Crystal & Case & Method & Average Zr–O(carboxyl) bond length [angstrom] & Mean zirconium–amine nitrogen bond length [angstrom] & Mean zirconium–oxygen distance for coordinated OH⁻ [angstrom] & Average Zr–O distance to the coordinated water molecules [angstrom] & Number of hydrogen bonds accepted from the solute by outer-shell water molecules & n_HB accepted from outer-shell waters \\
\hline
[Zr(C6H6NO6)(OH)(H2O)3] in aqueous solution & dodecahedral, singlet, ligand bound by 1 amine N and 3 carboxyl O; ligand, in any protonation state: nitrilotriacetate & B3LYP-D4/C-PCM with 12 explicit outer waters & 2.177 & 2.518 & 2.043 & 2.289 & 6 & 6 \\